Computed values

Compound	Space group	Functional	Volume per atom [Å^3/atom]
Ca3CdZrTi3O12	P2, No. 3	r2SCAN	12